Task: estimate the optB86b-vdW result for a 6-layer stack of WS2 in AbA CaC AbA CaC AbA BcB stacking (sites lettered from the bottom, anions in capitals) (remark: not checked against measurements).
Answer: V_2 − V_1 (mean electrostatic potential at each layer's atoms, layers numbered from the bottom) 64.0 mV, V_3 − V_2 (mean electrostatic potential at each layer's atoms, layers numbered from the bottom) -56.4 mV, V_4 − V_3 (mean electrostatic potential at each layer's atoms, layers numbered from the bottom) 56.5 mV, V_5 − V_4 (mean electrostatic potential at each layer's atoms, layers numbered from the bottom) -57.4 mV and V_6 − V_5 (mean electrostatic potential at each layer's atoms, layers numbered from the bottom) -64.4 mV

Q: What does rev-vdW-DF2//r2SCAN+rVV10 give for the reaction O-H* + Sn(iPr)(NMe2)3 → O-Sn(iPr)(NMe2)2* + HNMe2 (first ligand exchange) on α-cristobalite SiO₂(101) with a single-silanol density of 4.9 nm⁻² (cell area 1.63 nm²) (remark: not checked against measurements)?
A: The adsorption energy prior to reaction (negative values indicate binding) is -1.33 eV and the reaction energy from separated reactants to separated products at the most favorable site found is -1.55 eV.

Q: What does transition-state theory on PBEsol with r2SCAN+rVV10's prefactor give for Rh/Au(111) (single adatom, B step, triangular microfacet) (remark: the same calculation in r2SCAN+rVV10 missed its lab check on barriers; the adatom is metastable, as it's lower once it enters or rearranges the surface; functionals disagree on its spin)?
A: The Γ_hop per path for step descent at 25 °C is 0.057 s⁻¹, the Γ_hop per path for step descent at 100 °C is 32 s⁻¹, the Γ_hop per path for step descent at 250 °C is 43000 s⁻¹ and the Γ_hop per path for step descent at 400 °C is 2.3e+06 s⁻¹.

Task: estimate the r²SCAN result for vacancy-mediated Si diffusion in NbC (#225) (substitutional on the C site, paired with V_C).
Answer: QB(Si, TS) from Bader charge analysis 0.77 e, magnetic moment of Si at the transition state 0 μB, V_rel (saddle point) 15.1 Å3, shortest Si–C separation in the transition-state geometry 1.93 Å and shortest Si–Nb separation in the transition-state geometry 2.29 Å

Q: What does PW6B95-D3(BJ)//ωB97X-D3(BJ) give for the reactant complex of the gas-phase protolysis Sn(CH3)2(OH)2 + H2O → Sn(CH3)(OH)3 + CH4 (singlet) (remark: not checked against measurements)?
A: The H − H(separated reactants) at 298 K is -31.4 kJ mol⁻¹.

Q: What does harmonic transition-state theory on rev-vdW-DF2 give for the reaction Si3H8* → SiH3SiHSiH3* + H* on Co/Si-terminated CoSi(100) precovered with 3.4 CO per nm² (1.17 nm² cell) (remark: this method missed its lab check on clean surfaces' barriers; it may split as it lands; the barrier may be too low, as DFT didn't follow the whole path)?
A: The log10 of the rate constant of the forward reaction in s⁻¹ at 200 °C is 12.6, the log10 of the rate constant of the forward reaction in s⁻¹ at 300 °C is 12.9 and the log10 of the rate constant of the forward reaction in s⁻¹ at 400 °C is 13.1.

Task: estimate the RPBE//rev-vdW-DF2 result for the N(CH₃)₂-elimination step of adsorbed Mo((CH₃)₃CN)2(N(CH₃)₂)2 on Mo(321) at an Si areal density of 5.4 nm⁻², yielding Mo((CH₃)₃CN)2(N(CH₃)₂)* and N(CH₃)₂* (supercell area of 1.67 nm²) (remark: the reactant is unbound in this method, so this means little; the top lies below the separated reactants or products).
Answer: intrinsic activation energy of the surface step, from the adsorbed reactant -0.02 eV

Q: What does PBEsol on HSE06 geometries give for Cr on the B site in zinc-blende BN (charge -2, spin 5/2, about Td symmetry, nucleus: Cr with 4 N at 1.88 Å, part of the defect and with the most spin) (remark: transition-metal guests' couplings missed their lab check; the orbital term is left out, and may be large)?
A: The isotropic ⁵³Cr hyperfine coupling constant is 11.9 MHz and the chromium-53 anisotropic hyperfine coupling T (A∥ = a_iso + 2T) is 0.00 MHz.

Q: What does PBEsol give for the band of the rock of CH2 bonded to C and N (mixed with the rock of CH3 bonded to C; the lower in wavenumber of 2 such; one mode per cell) at the reacting site before the step N-Hf(NH2)(NEtMe)2* + NH3 → N-Hf(NH2)2(NEtMe)* + HNEtMe (earlier: Hf(NEtMe)4 binds at N-H and loses NEtMe as HNEtMe, then NH3 replaces the grafted group's NEtMe with NH2, releasing HNEtMe) on (0001) face of beta-Si₃N₄ carrying 6.0 NH₂ sites and 6.0 NH sites per nm² (1.5 nm² surface cell) (remark: not checked against measurements)?
A: The per-cell infrared absorption intensity for light polarized normal to the surface is 0.0 km/mol.

Task: estimate the LAK on r2SCAN geometries result for an O atom (bonded to 2 Ga and 1 Zn; 3.28 Å from the defect) at interstitial H (charge -1; as a hydroxyl; nearest metals Ga at 2.5 Å, Zn at 2.6 Å, Ga at 2.7 Å, Zn at 2.8 Å and Ga at 3.0 Å) in amorphous Ga-Zn-O with Ga:Zn = 5:1 (remark: such values missed their lab check; a learned potential made the glass; metals trap two of the electrons).
Answer: ¹⁷O quadrupolar coupling constant C_Q 5.33 MHz

Q: What does r2SCAN on r2SCAN+rVV10 geometries give for a Cl atom (bonded to Mo, and to In of the surface) of intact adsorbed MoO2Cl2 on bare (111) slab of bixbyite-phase In₂O₃ (surface coverage 0.56 nm⁻²) (remark: at best metastable, as a reacted form is lower)?
A: The atoms-in-molecules (AIM) charge on Cl in the ground state is -0.61 e, the atoms-in-molecules (AIM) charge on Cl with the core vacancy present and its charge counted is 0.04 e and the ΔN_Bader of the adsorbate (core-hole state minus ground state, overestimates charge transfer) is 0.23.

Task: estimate the RPBE//rev-vdW-DF2 result for the reaction ZrF4* + H* → ZrF3* + HF* on Al-terminated D023-ZrAl3(110) (remark: this method puts whole depositions too far uphill).
Answer: reaction energy for separately adsorbed reactants and products 2.24 eV

Task: estimate the HSE06 result for interstitial H in amorphous Al-Sn-Zn oxide (Al:Sn:Zn = 1:2:4) (mean over 3 sites with 1 Sn + 1 Zn around the site) (remark: a learned potential made the glass; not checked against measurements; a larger cell would probably lower r2SCAN's barrier at some sites).
Answer: lowest single-hop barrier from metal-bound H to hydroxyl, charge state -1 0.85 eV

Q: What does DD-r2SCAN give for Ga on the Al site paired with N on the O site in sapphire (Al₂O₃) (most stable geometry for each charge state) (remark: the supercell may bias an open shell's anisotropy; not checked against measurements)?
A: The formation energy sensitivity to equibiaxial tensile strain in the (001) plane for the defect with charge 0, ∂E_form/∂ε is -148 meV/%, the minimum ∂E_form/∂ε over orientations, uniaxial tension along [100] with lateral relaxation, charge state 0 is -79 meV/% and the rate of change of the formation energy with uniaxial-stress tensile strain along [100], q = 0, highest value over orientations is -34 meV/%.

Task: estimate the r²SCAN result for a single C atom inserted into amorphous W₆₄B₂₀N₁₆ (in one cell, at the most stable site, with nearby atoms B 1.63, W 2.22, W 2.23, W 2.28, W 2.32, W 2.33, W 2.33 Å away, without zero-point energy) (remark: not checked against measurements; a site's energy may be too low, if the glass itself settled; a most stable site has a host atom moved to another place, and a lower one may have been missed; a learned potential made the glass).
Answer: solution energy per solute atom at the energetically preferred site, with respect to diamond -0.37 eV

Task: estimate the vdW-DF2 result for (CH3)3SiCl adsorbed on bare Ni(100) (molecular adsorbate, areal density 1.04 nm⁻²) (remark: the same calculation in r2SCAN+rVV10 missed its lab check; at best metastable, as a reacted form is lower in r2SCAN+rVV10).
Answer: adsorption energy (negative if bound) -0.46 eV

Task: estimate the r²SCAN result for an O atom (bonded to 1 In and 3 Zn; 3.71 Å from the defect) at an O vacancy with one H 2.1 Å away (charge -1; as H on metal; the missing O was bonded to 2 In and 2 Zn; the metals nearest to the vacant site are Zn at 1.7 Å, In at 2.0 Å, Zn at 2.3 Å, In at 2.6 Å and Zn at 2.6 Å) in amorphous In-Zn-O with In:Zn = 1:3 (remark: such values missed their lab check; a learned potential made the glass; it may ionize in a larger cell; metals trap two of the electrons, and in HSE06 such forms are almost never as stable as charge +1).
Answer: ¹⁷O quadrupolar coupling constant C_Q -2.94 MHz and asymmetry parameter η of the electric field gradient tensor 0.35

Q: What does r2SCAN+rVV10 give for a free-standing (010) film of 6 cation layers cut from polar orthorhombic (Pca21) ZrO2 (polar axis c, 2×1 cell, bare, doped with 1 La for Zr and 1 interstitial H per 54 Å² cell, dopants in the outermost cation layer) (remark: not checked against measurements)?
A: The ECN_av(La) is 5.0, the average length of the bonds formed by lanthanum is 2.386 Å, the average Bader charge of La is 2.18 e, the closest La···H contact distance is 3.23 Å and the mean change in the vectors of bonds distant from the dopant sites is 0.01 Å.

Task: estimate the r2SCAN+rVV10//rev-vdW-DF2 result for the reaction SiH2I2* → SiH2I* + I* on Ru/Si-terminated CsCl-type RuSi(110) precovered with 7.2 Cl per nm² (0.97 nm² cell) (remark: the same calculation in rev-vdW-DF2 missed its lab check on clean surfaces' barriers; the layer rearranges into a higher form than its reference, and a lower one may exist; the surface itself rearranges; only an estimate, as no saddle converged).
Answer: Ea of the reverse step, with the products adsorbed apart as the reference 0.95 eV

Task: estimate the HSE06 result for In on Ga's site next to interstitial N in wurtzite GaN (P63mc) (net spin 1 μB at charge 0 and 0 μB at charge -1) (remark: the pair isn't bound at some charges).
Answer: acceptor ionization energy (-/0) 2.65 eV and (-/0) thermodynamic transition level below the conduction band edge 0.56 eV

Task: estimate the HSE06 on r2SCAN+rVV10 geometries result for planar-constrained hexagonal h-GaN with 8.33% of the cations replaced by Ca and 8.33% by Ti (Ga₄₀Ca₄Ti₄N₄₈ SQS supercell, one configuration, coherent with wurtzite (0001) at +2% biaxial strain) (remark: not checked against measurements).
Answer: ΔEv (Ev minus that of the wurtzite film, anion-referenced) 0.47 eV and lowest unoccupied level with respect to that of the wurtzite film, using the anions for alignment 0.24 eV

Q: What does r²SCAN give for a Ga atom (bonded to 5 O at 1.86 to 2.06 Å) in amorphous In-Ga-Zn oxide (In:Ga:Zn = 1:4:1) (defect-free, quenched sample 4) (remark: such values missed their lab check; a learned potential made the glass)?
A: The nuclear quadrupole coupling constant C_Q of ⁷¹Ga is -12.1 MHz and the asymmetry parameter η of the electric field gradient tensor is 0.89.

Task: estimate the HSE06 on r2SCAN geometries result for an O atom (bonded to 2 In and 1 Zn; 3.05 Å from the defect) at interstitial H (charge -1; as a hydroxyl; nearest metals Zn at 2.4 Å, In at 2.5 Å, Zn at 2.8 Å, Zn at 2.8 Å and Zn at 2.9 Å) in amorphous In-Zn oxide (In:Zn = 2:1) (remark: such values missed their lab check; a learned potential made the glass; it may ionize in a larger cell; metals trap two of the electrons, and in HSE06 such forms are almost never as stable as charge +1; includes a lasting rearrangement of the glass).
Answer: ¹⁷O quadrupolar coupling constant C_Q 4.46 MHz

Q: What does HSE06-D3(BJ)//r2SCAN+rVV10 give for a neutral Sc atom on Ga's site in GaN(112̄0) surface without adsorbates (1.14 nm² supercell) (remark: r2SCAN+rVV10 missed its lab check)?
A: The ΔE_seg, 5th atomic layer → surface layer (< 0 if favourable) is -0.52 eV, the segregation energy from the fifth to the second atomic layer (negative if favourable) is -0.07 eV, the total-energy difference E3 − E5 for segregation from the fifth to the third atomic layer is -0.02 eV and the layer-5-to-layer-4 segregation energy, negative if favored is 0.02 eV.

Q: What does DD-PBE0 on HSE06 geometries give for Hg on the Mg site in B1 MgO (charge +2, spin 1, about Oh symmetry, nucleus: Mg with 6 O at 2.03 to 2.13 Å, 4.29 Å from the atom with the most spin, mean of 6 alike)?
A: The ²⁵Mg nuclear quadrupole coupling constant is 2.19 MHz and the Voronoi spin population of the atom is 0.007 electrons.

Q: What does PBEsol (partly with r2SCAN force constants) + T-matrix give for C on the Sb site in cubic GaSb (charge state -1) (remark: not checked against measurements; the defect's scattering is probably a little low; a charged defect's resonance can depend on the cell's size; the host's gap nearly or wholly closes in this functional)?
A: The lowest phonon scattering resonance frequency (sharp or broad) from phase-shift analysis is 2.4 THz.

Task: estimate the PBEsol on HSE06 geometries result for Si on the Hf site paired with W on the Hf site in HfZrO₄ (#7) (polar orthorhombic phase, Hf and Zr in alternate (001) planes, charge +1, spin 1/2, about C1 symmetry, nucleus: O with 1 W at 1.97 Å, 1 Hf at 2.18 Å and 1 Zr at 2.22 Å, 1.97 Å from the atom with the most spin).
Answer: a_iso(¹⁷O) 2.31 MHz, A_dip(¹⁷O) (A∥ = A_iso + 2A_dip) -7.57 MHz, eQV_zz/h at the ¹⁷O nucleus 2.84 MHz and Voronoi spin population of the atom 0.061 electrons

Task: estimate the ωB97M-V/C-PCM//B3LYP-D4 with no outer waters and a literature proton hydration energy result for [Y(C₂H₅O₇P₂)(H₂O)₆](aq) ⇌ [Y(C₂H₄O₇P₂)(H₂O)₄]⁻(aq) + 2 H₂O + H⁺(aq) (ligand, in any protonation state: 1-hydroxyethane-1,1-diphosphonate) (remark: the same calculation in ωB97M-V/SMD missed its lab check).
Answer: negative base-10 logarithm of the acid dissociation constant at 25 °C 10.6

Task: estimate the ωB97M-V/C-PCM//B3LYP-D4 result for the rupture of the Nb–N bond of NbO(OH)₂-NHNbO(OH)₂ (a molecular model of the oxidised surface of niobium nitride) by the HF₂⁻ anion in water (extra explicit waters: 3, etchant: 1 M, path: new group binds to the metal first) (remark: this method missed its lab check; the vibrations don't confirm a saddle; the metal has fewer neighbors than in many solids, so may react far more easily than its film; the metal may hold too few waters; ωB97M-V's barriers on metals are below measured ones; forms with a further bridge, which can be much lower, were left out).
Answer: effective activation Gibbs energy at 25 °C (maximum rise above the lowest preceding minimum, reactants included) 35.6 kJ mol⁻¹ and log10 of the Eyring rate constant per bond (s⁻¹) at 25 °C and 1 M etchant 6.6

Q: What does r2SCAN on r2SCAN+rVV10 geometries give for a Ga atom (in C4H10Ga; bonded to 2 C, and to 2 N and Al of the surface) of reacted GaEt3 (split into C4H10Ga (on Al and N) and C2H5 (on Al)) on AlN(101̄0) (clean surface) (surface coverage 1.08 nm⁻²) (remark: other products may be lower)?
A: The atoms-in-molecules (AIM) charge on Ga in the ground state is 1.34 e, the atoms-in-molecules (AIM) charge on Ga with the core vacancy present and its charge counted is 1.59 e and the ΔN_Bader of the adsorbate (core-hole state minus ground state, overestimates charge transfer) is 0.34.

Task: estimate the ωB97M-V//ωB97X-D3(BJ) result for gaseous Co(NO) (name: nitrosylcobalt) (remark: not checked against measurements; a ground state's spin is unsure; spin-contaminated; lacks the spin-orbit correction).
Answer: EA_vert 1.20 eV

Task: estimate the rev-vdW-DF2 result for the reaction Ir(C2H4)2(acac)* → Ir(C2H4)(acac)* + C2H4* on Ir(111) precovered with 5.6 NH per nm² (1.61 nm² cell, acac: acetylacetonate) (remark: the layer has a lower arrangement that the search missed; the layer rearranges into a higher form than its reference, and a lower one may exist; the search may have missed a lower arrangement of the layer).
Answer: dTS(Ir-C), breaking bond 3.08 Å, magnitude of the imaginary frequency at the transition state in the rigid-slab approximation 65 cm^-1, Q_ads^TS (Bader, net) -0.44 e and zero-point vibrational energy correction to the forward reaction barrier -0.11 eV